a (110)-oriented monoclinic Li₂CaBr₄ surface (C2/m) (slab thickness = 16.2 Å) was studied in DFT (r2SCAN), where its surface formation energy equals 0.26 J/m². Ta substituting for Ti in TiPtS4 (P-3m1) (1 in 4) was studied in rev-vdW-DF2, where its DOS near EF (about ±0.4 eV) equals 0.294 states/eV per atom.